Mg on B's site in BN in F-43m (charge -1, no free-carrier scattering) was studied in PBEsol (partly with r²SCAN force constants) + T-matrix and Boltzmann transport (remark: the same calculation in r2SCAN missed its lab check on dopants that give free carriers; the defect's scattering is probably a little low), where its critical defect density n_c for a 10% loss of lattice thermal conductivity (LTC) at 300 K equals 3.8e+18 cm⁻³ and its critical defect density n_c for a 50% loss of lattice thermal conductivity (LTC) at 300 K equals 7.9e+19 cm⁻³. As incorporated on the B sublattice in cubic boron phosphide (charge-neutral) was studied in HSE06 (partly with r²SCAN force constants) + T-matrix and Boltzmann transport (remark: the same calculation in r2SCAN missed its lab check; rough, as its electronic state depends on the k-points; the force constants are rough), where its critical defect density n_c for a 10% loss of lattice thermal conductivity (LTC) at 300 K equals 1.3e+18 cm⁻³ and its critical defect density n_c for a 50% loss of lattice thermal conductivity (LTC) at 300 K equals 2.5e+19 cm⁻³. C incorporated on the O sublattice in alpha-alumina (C shifted off its lattice site (interstitial-like, adjacent vacancy), net defect charge +4, no phonon scattering by carriers, direction-averaged) was studied in r²SCAN + T-matrix and Boltzmann transport (remark: this method missed its lab check on dopants that give free carriers; the defect's scattering is probably a little low), where its critical defect density n_c for a 10% loss of lattice thermal conductivity (LTC) at 300 K equals 1.6e+19 cm⁻³ and its critical defect density n_c for a 50% loss of lattice thermal conductivity (LTC) at 300 K equals 2.4e+20 cm⁻³. Within HSE06 (partly with r²SCAN force constants) + T-matrix and Boltzmann transport, O in an interstitial position in β-silicon nitride (neutral defect, directionally averaged) (remark: the same calculation in r2SCAN missed its lab check; this method makes the pure crystal's conductivity far too high; a defect's relative effect may be much too large) is found to have a critical defect density n_c for a 10% loss of lattice thermal conductivity (LTC) at 300 K of 1.4e+19 cm⁻³ and a critical defect density n_c for a 50% loss of lattice thermal conductivity (LTC) at 300 K of 2.7e+20 cm⁻³. Within HSE06 (partly with r²SCAN force constants) + T-matrix and Boltzmann transport, phosphorus vacancies in zinc-blende aluminum phosphide in F-43m, no. 216 (defects of charge +3, ignoring scattering from mobile carriers) (remark: the same calculation in r2SCAN missed its lab check on dopants that give free carriers; the defect's scattering is probably a little low; a lower structure may have been missed; this charge state may not be the stable one) is found to have a critical defect density n_c for a 10% loss of lattice thermal conductivity (LTC) at 300 K of 3.4e+18 cm⁻³ and a critical defect density n_c for a 50% loss of lattice thermal conductivity (LTC) at 300 K of 4.2e+19 cm⁻³. Within r²SCAN + T-matrix and Boltzmann transport, In on Al's site in AlSb in F-43m (neutral) (remark: this method missed its lab check) is found to have a critical defect density n_c for a 10% loss of lattice thermal conductivity (LTC) at 300 K of 6e+18 cm⁻³ and a critical defect density n_c for a 50% loss of lattice thermal conductivity (LTC) at 300 K of 1e+20 cm⁻³. Al on Mg's site in MgO in Fm-3m (charge +1, no free-carrier scattering) was studied in PBEsol (partly with r²SCAN force constants) + T-matrix and Boltzmann transport (remark: the same calculation in r2SCAN missed its lab check on dopants that give free carriers; the defect's scattering is probably a little low), where its critical defect density n_c for a 10% loss of lattice thermal conductivity (LTC) at 300 K equals 1.2e+20 cm⁻³. Cr incorporated on the B sublattice in cubic boron arsenide in F-43m, no. 216 (neutral defect with 3 unpaired electrons) was studied in r²SCAN + T-matrix and Boltzmann transport (remark: this method missed its lab check; leaves out scattering by the defect's spin or reorientation; rough, as an atom is too loosely held to be harmonic), where its critical defect density n_c for a 10% loss of lattice thermal conductivity (LTC) at 300 K equals 2.7e+17 cm⁻³ and its critical defect density n_c for a 50% loss of lattice thermal conductivity (LTC) at 300 K equals 3.1e+18 cm⁻³. Mg incorporated on the Ga sublattice in wurtzite gallium nitride (charge state -1, free-carrier scattering neglected, directionally averaged) was studied in PBEsol (partly with r²SCAN force constants) + T-matrix and Boltzmann transport (remark: the same calculation in r2SCAN missed its lab check on dopants that give free carriers; the defect's scattering is probably a little low), where its critical defect density n_c for a 10% loss of lattice thermal conductivity (LTC) at 300 K equals 1.8e+19 cm⁻³ and its critical defect density n_c for a 50% loss of lattice thermal conductivity (LTC) at 300 K equals 3.2e+20 cm⁻³. Sb incorporated on the As sublattice in zinc-blende indium arsenide in F-43m, no. 216 (charge-neutral) was studied in HSE06 (partly with r²SCAN force constants) + T-matrix and Boltzmann transport (remark: the same calculation in r2SCAN missed its lab check), where its critical defect density n_c for a 10% loss of lattice thermal conductivity (LTC) at 300 K equals 4.5e+19 cm⁻³. Zn incorporated on the Ga sublattice in zinc-blende gallium arsenide (defects of charge -1, ignoring scattering from mobile carriers) was studied in PBEsol (partly with r²SCAN force constants) + T-matrix and Boltzmann transport (remark: the same calculation in r2SCAN missed its lab check on dopants that give free carriers; the defect's scattering is probably a little low; the change in the bonds probably reaches beyond the atoms calculated), where its critical defect density n_c for a 10% loss of lattice thermal conductivity (LTC) at 300 K equals 1.4e+20 cm⁻³. C incorporated on the O sublattice in wurtzite zinc oxide (neutral defect with 2 unpaired electrons, directionally averaged) was studied in PBEsol (partly with r²SCAN force constants) + T-matrix and Boltzmann transport (remark: the same calculation in r2SCAN missed its lab check; leaves out scattering by the defect's spin or reorientation; the change in the bonds probably reaches beyond the atoms calculated; from a small supercell, whose images affect the defect strongly), where its critical defect density n_c for a 10% loss of lattice thermal conductivity (LTC) at 300 K equals 4e+19 cm⁻³ and its critical defect density n_c for a 50% loss of lattice thermal conductivity (LTC) at 300 K equals 5.3e+20 cm⁻³. Within PBEsol (partly with r²SCAN force constants) + T-matrix and Boltzmann transport, Na incorporated on the Ga sublattice in beta-gallium oxide (Ga_oct site, charge state -2, scattering by free carriers not included, isotropic average) (remark: the same calculation in r2SCAN missed its lab check on dopants that give free carriers; the defect's scattering is probably a little low) is found to have a critical defect density n_c for a 10% loss of lattice thermal conductivity (LTC) at 300 K of 8.1e+19 cm⁻³. Within PBEsol (partly with r²SCAN force constants) + T-matrix and Boltzmann transport, P in an interstitial position in zinc-blende Ge0.5Si0.5 (ordered cell, defect charge +1, scattering by free carriers not included) (remark: the same calculation in r2SCAN missed its lab check on dopants that give free carriers; from a small supercell, whose images affect the defect strongly; the real, disordered material conducts heat much less well; the force constants are rough) is found to have a critical defect density n_c for a 10% loss of lattice thermal conductivity (LTC) at 300 K of 3.1e+18 cm⁻³ and a critical defect density n_c for a 50% loss of lattice thermal conductivity (LTC) at 300 K of 7e+19 cm⁻³. Within r²SCAN + T-matrix and Boltzmann transport, Sb incorporated on the Ga sublattice in zinc-blende gallium phosphide (charge-neutral) (remark: this method missed its lab check; its structure depends on the supercell's size) is found to have a critical defect density n_c for a 10% loss of lattice thermal conductivity (LTC) at 300 K of 4.9e+17 cm⁻³ and a critical defect density n_c for a 50% loss of lattice thermal conductivity (LTC) at 300 K of 1.1e+19 cm⁻³. Within HSE06 (partly with r²SCAN force constants) + T-matrix and Boltzmann transport, silicon vacancies in 4H-silicon carbide (4H polytype, quasicubic silicon site, +2 charge state, without phonon-electron scattering, orientational average) (remark: the same calculation in r2SCAN missed its lab check on dopants that give free carriers; the defect's scattering is probably a little low; the change in the bonds probably reaches beyond the atoms calculated; rough, as its electronic state depends on the k-points; a lower structure may have been missed; this charge state may not be the stable one) is found to have a critical defect density n_c for a 10% loss of lattice thermal conductivity (LTC) at 300 K of 2.1e+18 cm⁻³ and a critical defect density n_c for a 50% loss of lattice thermal conductivity (LTC) at 300 K of 2.8e+19 cm⁻³. C incorporated on the O sublattice in c-indium oxide (q = -1, S = 1/2, no scattering by free electrons or holes) was studied in r²SCAN + T-matrix and Boltzmann transport (remark: this method missed its lab check on dopants that give free carriers; the defect's scattering is probably a little low; leaves out scattering by the defect's spin or reorientation; the change in the bonds probably reaches beyond the atoms calculated), where its critical defect density n_c for a 10% loss of lattice thermal conductivity (LTC) at 300 K equals 9.7e+19 cm⁻³. Within HSE06 (partly with r²SCAN force constants) + T-matrix and Boltzmann transport, a substitutional Hf atom in diamond cubic silicon (uncharged defect, hafnium relaxed away from the ideal site) (remark: the same calculation in r2SCAN missed its lab check; from a small supercell, whose images affect the defect strongly) is found to have a critical defect density n_c for a 10% loss of lattice thermal conductivity (LTC) at 300 K of 9.8e+17 cm⁻³ and a critical defect density n_c for a 50% loss of lattice thermal conductivity (LTC) at 300 K of 2.1e+19 cm⁻³. Ge incorporated on the Ga sublattice in indium gallium zinc oxide in R3m, no. 160 (modeled as ordered, net charge +1 per defect, ignoring phonon scattering by free carriers, mean over all directions) was studied in r²SCAN + T-matrix and Boltzmann transport (remark: this method missed its lab check on dopants that give free carriers; the defect's scattering is probably a little low; the real, disordered material conducts heat much less well), where its critical defect density n_c for a 10% loss of lattice thermal conductivity (LTC) at 300 K equals 6.5e+20 cm⁻³. Within HSE06 (partly with r²SCAN force constants) + T-matrix and Boltzmann transport, Ti incorporated on the Al sublattice in zinc-blende aluminum arsenide (defects of charge +1, ignoring scattering from mobile carriers) (remark: the same calculation in r2SCAN missed its lab check on dopants that give free carriers; the defect's scattering is probably a little low) is found to have a critical defect density n_c for a 10% loss of lattice thermal conductivity (LTC) at 300 K of 5.5e+18 cm⁻³ and a critical defect density n_c for a 50% loss of lattice thermal conductivity (LTC) at 300 K of 7.2e+19 cm⁻³. Within PBEsol (partly with r²SCAN force constants) + T-matrix and Boltzmann transport, Na on Sn's site in rutile SnO2 in P42/mnm (charge -3, no free-carrier scattering, averaged over directions) (remark: the same calculation in r2SCAN missed its lab check on dopants that give free carriers; the defect's scattering is probably a little low; the change in the bonds probably reaches beyond the atoms calculated) is found to have a critical defect density n_c for a 10% loss of lattice thermal conductivity (LTC) at 300 K of 2.1e+19 cm⁻³ and a critical defect density n_c for a 50% loss of lattice thermal conductivity (LTC) at 300 K of 3.1e+20 cm⁻³. H incorporated on the N sublattice in wurtzite indium nitride (charge state +2, free-carrier scattering neglected, directionally averaged) was studied in HSE06 (partly with r²SCAN force constants) + T-matrix and Boltzmann transport (remark: the same calculation in r2SCAN missed its lab check on dopants that give free carriers; the defect's scattering is probably a little low; rough, as an atom is too loosely held to be harmonic), where its critical defect density n_c for a 10% loss of lattice thermal conductivity (LTC) at 300 K equals 2.1e+18 cm⁻³ and its critical defect density n_c for a 50% loss of lattice thermal conductivity (LTC) at 300 K equals 3.4e+19 cm⁻³. F incorporated on the P sublattice in cubic indium phosphide in F-43m, no. 216 (+2 charge state, F displaced from the lattice site on relaxation, without phonon–carrier scattering) was studied in HSE06 (partly with r²SCAN force constants) + T-matrix and Boltzmann transport (remark: the same calculation in r2SCAN missed its lab check on dopants that give free carriers; the defect's scattering is probably a little low; rough, as a distortion around the defect is nearly unstable), where its critical defect density n_c for a 10% loss of lattice thermal conductivity (LTC) at 300 K equals 3.3e+17 cm⁻³ and its critical defect density n_c for a 50% loss of lattice thermal conductivity (LTC) at 300 K equals 9.3e+18 cm⁻³. Within PBEsol (partly with r²SCAN force constants) + T-matrix and Boltzmann transport, B in an interstitial position in carbon in Fd-3m, no. 227 (neutral charge state with 1 unpaired electron) (remark: the same calculation in r2SCAN missed its lab check; leaves out scattering by the defect's spin or reorientation; from a small supercell, whose images affect the defect strongly) is found to have a critical defect density n_c for a 10% loss of lattice thermal conductivity (LTC) at 300 K of 1.8e+18 cm⁻³ and a critical defect density n_c for a 50% loss of lattice thermal conductivity (LTC) at 300 K of 2.4e+19 cm⁻³.